trigonal Nb1 Se4 W1 in P-3m1, lattice parameters set to NbWS4 values | DFT (PBEsol) (remark: doubtful) | D(E) averaged from about 0.4 eV below to about 0.4 eV above EF: 0.397 states/eV per atom
rhombohedral Ag4 P10 Pb1 in R3m, lattice parameters set to Cu4PbP10 values | MS2 | D(E) averaged from about 0.4 eV below to about 0.4 eV above EF: 0.039 states/eV per atom
triclinic Mo6 Pb1 S4 Se4 in P-1, (001) biaxial strain, ε = +1% | GFN1-xTB (tight binding) (remark: doubtful: the average over energy may be far from the value at the Fermi level itself, and can even change the other way) | D(E) averaged from about 0.4 eV below to about 0.4 eV above EF: 0.629 states/eV per atom
orthorhombic Pb2 Sc1 Zr1 in Pmmm | DFT (PBE) | D(E) averaged from about 0.4 eV below to about 0.4 eV above EF: 0.747 states/eV per atom
tetragonal C1 N1 Nb2 in P4/nmm | DFT (r2SCAN) (remark: doubtful) | D(E) averaged from about 0.4 eV below to about 0.4 eV above EF: 0.443 states/eV per atom
orthorhombic Si8 W3 Zr1 in Amm2, lattice parameters set to ZrTi3Si8 values | DFT (PBEsol) | D(E) averaged from about 0.4 eV below to about 0.4 eV above EF: 0.470 states/eV per atom
orthorhombic Nb1 O8 Ti2 W1 in Immm, ε_[100] = +4.5%, uniaxial | WC | D(E) averaged from about 0.4 eV below to about 0.4 eV above EF: 0.627 states/eV per atom
triclinic H3 Na1 Nb1 O1 in P-1, at p = 9 GPa | DFT (PBEsol) | D(E) averaged from about 0.4 eV below to about 0.4 eV above EF: 0.238 states/eV per atom